DFT results

According to HISS, interstitial B in monoclinic HfO2 (P21/c) (net spin 0 μB at charge +3 and 1 μB at charge +2, in a metastable form at charge +3) (remark: one charge is never the lowest (negative U); such values missed their lab check) has a relaxation energy (charge +3, from the geometry of charge +2) of 2.27 eV, a Huang Rhys factor (charge +3, from the geometry of charge +2) of 56, an effective phonon energy (charge +3, along the +3/+2 configuration coordinate) of 37 meV and an effective phonon energy (charge +2, along the +3/+2 configuration coordinate) of 46 meV.
At the HSE06-D3//r²SCAN+rVV10 level, SnF$_{4}$ on hydroxylated α-Al$_{2}$O$_{3}$(0001) with 15.3 bridging OH per nm² (coverage 0.73 per nm², intact) (remark: not checked against measurements; at best metastable, as a reacted form is lower in r2SCAN+rVV10; a bond of the surface opens) shows an adsorption energy (negative if bound) of -2.21 eV.